DFT results

r2SCAN+rVV10 gives V_O near the a-Al$_{2}$O$_{3}$/1L-WSe$_{2}$ interface (d = 4.1 Å from interface 1 into a-Al$_{2}$O$_{3}$, local coordination 4 × Al) (remark: one site in one model; shallow levels aren't counted; includes a wider rearrangement of the stack; a lower structure may be missing) a stable charge across the gap of monolayer WSe2 of 2 e.